Crystal  Space group  Method  Remark  Average electron effective mass [m0]
HfFeIrAl  No. 216  revTPSS  doubtful  0.29
Sc2O2Se  P-3m1  TASK  -  0.78
MgZn2SeTe2  No. 156  r2SCAN meta-GGA  -  0.14
Li2TlAsS4  No. 121  OFR2  -  1.77
Al3P2As  No. 31  DFT (PBEsol)  doubtful  0.32
MgZn3S2Te2  No. 5  PBEsol+D3(BJ)+U  -  0.14
SnTaNbSO5  No. 8  r2SCAN meta-GGA  -  1.04
ordered PbS0.4Se0.6  No. 139  WC  doubtful: the gap is so narrow that the bands may be inverted  0.12
Ga4AlSb4As  No. 44  rMS-RPBEl  doubtful: the gap is so narrow that the bands may be inverted  0.02
SrCaMgAsSb  No. 36  DFT (PBEsol)  -  0.28
B7P2As3Sb2  No. 160  TASK  -  0.31
Be2F3I  No. 8  DFT-LDA  -  0.45
KGeSb  No. 186  r2SCAN meta-GGA  -  0.08
pseudocubic Si3P4  P-43m  vdW-DF  -  0.36
YScAg2S4  No. 35  DFT (PBEsol)  -  1.16
SrZnC2N4  No. 63  r2SCAN meta-GGA  -  1.04
K6Au2SeS3  No. 146  DFT (PBEsol)  -  0.49
AuAlS2  I-42d  r²SCAN+D3(BJ)  -  0.20
CaHfSiO5  No. 15  DFT (PBEsol)  -  0.55
BaBe2P2  I4/mmm  r2SCAN meta-GGA  -  0.52
CsRb2Ir3S6  Cm  r2SCAN meta-GGA  doubtful  0.46
InAl3P2Sb2  Cmm2  DFT-LDA  -  0.15
Cd2Mg2SSe3  No. 38  DFT-LDA  -  0.13
HgCPN  No. 11  optPBE-vdW  -  1.25